clean Si(001)-2×1, strained by −3.0% in its plane, neutral C atom on Si's site, computational cell spanning 2.22 nm^2; rev-vdW-DF2//r²SCAN+rVV10 (remark: r2SCAN+rVV10 missed its lab check); segregation energy from the ninth atomic layer to the top atomic layer (negative if favourable): -0.34 eV; segregation energy from the ninth atomic layer to the second atomic layer (negative if favourable): -0.17 eV; segregation energy from the ninth atomic layer to the third atomic layer (between the dimer rows) (negative if favourable): 0.26 eV; segregation energy from the ninth atomic layer to the fourth atomic layer (between the dimer rows) (negative if favourable): 0.22 eV; segregation energy from the ninth atomic layer to the fourth atomic layer (under a dimer row) (negative if favourable): -0.57 eV; segregation energy from the ninth atomic layer to the sixth atomic layer (negative if favourable): -0.06 eV
clean Ge(001)-2×1, neutral In atom on Ge's site, 1.28 nm² cell; rev-vdW-DF2//r²SCAN+rVV10 (remark: r2SCAN+rVV10 missed its lab check); ΔE_seg (L9 → L1, surface layer), <0 favourable: -0.88 eV; E_seg, 9th → 2nd layer (negative if favorable): -0.32 eV; ΔE_seg (L9 → L3, trough site between dimer rows), <0 favourable: -0.33 eV; segregation energy from the ninth to the fourth atomic layer (between the dimer rows), negative if favourable: -0.18 eV; segregation energy from the ninth to the fourth atomic layer (under a dimer row), negative if favourable: -0.04 eV; segregation energy from the ninth to the sixth atomic layer, negative if favourable: -0.05 eV
clean Si(001)-2×1, calculated in a cell of four dimers, neutral Ge atom on Si's site, computational cell spanning 1.18 nm^2; r²SCAN+rVV10 (remark: this method missed its lab check); segregation energy from the ninth atomic layer to the top atomic layer (negative if favourable): -0.34 eV; segregation energy from the ninth atomic layer to the second atomic layer (negative if favourable): -0.02 eV; segregation energy from the ninth atomic layer to the third atomic layer (between the dimer rows) (negative if favourable): -0.04 eV; segregation energy from the ninth atomic layer to the third atomic layer (under a dimer row) (negative if favourable): 0.03 eV; segregation energy from the ninth atomic layer to the fourth atomic layer (between the dimer rows) (negative if favourable): -0.04 eV; segregation energy from the ninth atomic layer to the fourth atomic layer (under a dimer row) (negative if favourable): 0.02 eV
H-covered Si(001)-2×1, strained by +3.0% in its plane, neutral Sn atom on Si's site, 2.51 nm² simulation cell; RPBE//r²SCAN+rVV10 (remark: r2SCAN+rVV10 missed its lab check); ΔE_seg (L9 → L1, surface layer), <0 favourable: -0.06 eV; E_seg, 9th → 2nd layer (negative if favorable): -0.19 eV; ΔE_seg (L9 → L3, trough site between dimer rows), <0 favourable: -0.32 eV; segregation energy from the ninth to the third atomic layer (under a dimer row), negative if favourable: 0.14 eV; segregation energy from the ninth to the fourth atomic layer (between the dimer rows), negative if favourable: -0.21 eV; segregation energy from the ninth to the fourth atomic layer (under a dimer row), negative if favourable: 0.17 eV
H-covered Si(001)-2×1, strained by +3.0% in its plane, neutral Sb atom on Si's site, 2.51 nm² simulation cell; rev-vdW-DF2//r²SCAN+rVV10 (remark: r2SCAN+rVV10 missed its lab check); ΔE_seg (L9 → L1, surface layer), <0 favourable: 0.26 eV; E_seg, 9th → 2nd layer (negative if favorable): -0.12 eV; ΔE_seg (L9 → L3, trough site between dimer rows), <0 favourable: -0.14 eV; segregation energy from the ninth to the third atomic layer (under a dimer row), negative if favourable: 0.07 eV; segregation energy from the ninth to the fourth atomic layer (between the dimer rows), negative if favourable: -0.11 eV; segregation energy from the ninth to the fourth atomic layer (under a dimer row), negative if favourable: 0.09 eV
H-covered Si(001)-2×1, strained by +1.5% in its plane, neutral P atom on Si's site, 2.44 nm² simulation cell; RPBE//r²SCAN+rVV10 (remark: r2SCAN+rVV10 missed its lab check); ΔE_seg (L9 → L1, surface layer), <0 favourable: 0.00 eV; E_seg, 9th → 2nd layer (negative if favorable): -0.12 eV; ΔE_seg (L9 → L3, trough site between dimer rows), <0 favourable: 0.19 eV; segregation energy from the ninth to the third atomic layer (under a dimer row), negative if favourable: -0.25 eV; segregation energy from the ninth to the fourth atomic layer (between the dimer rows), negative if favourable: 0.14 eV; segregation energy from the ninth to the fourth atomic layer (under a dimer row), negative if favourable: -0.15 eV